Q: What does ωB97M-V//r²SCAN+rVV10 give for the reaction S-H* + Hf(NMe2)4 → S-Hf(NMe2)3* + HNMe2 (first ligand exchange) on Ge(100)-(2×1) with SH-Ge-Ge-H dimers, all oriented the same way along the row (cell cross-section 1.28 nm² parallel to the surface) (remark: r2SCAN+rVV10 missed its lab check on barriers; a barrierless path may exist; the reference surface relaxed to a lower form)?
A: The activation barrier from the adsorbed state is 0.14 eV, the ΔE$_{TS}$ with reactants at infinite separation as reference is -0.55 eV, the reverse reaction barrier relative to the adsorbed product state is 1.08 eV and the overall energy barrier including desorption (largest rise from any state to a later one) is 0.49 eV.

Task: estimate the r²SCAN+rVV10 result for monoclinic P21/c HfO$_{2}$ doped with 6.25% Ti on the cation sites (on a (111) polar-phase template at +3% epitaxial strain, in its own energetically favored orientation, one Hf$_{30}$Ti$_{2}$O$_{64}$ quasirandom configuration).
Answer: mean Z* of Ti 5.10 e, mean Z* of Hf 5.18 e and mean Z* of O -2.59 e